Simulation summary

When Mg4CoFe10O20 in I41/a is calculated with HSE06, the mass density is 4.57 g/cc and the decomposition energy ΔEd (compound minus competing phases) is 38 meV atom⁻¹.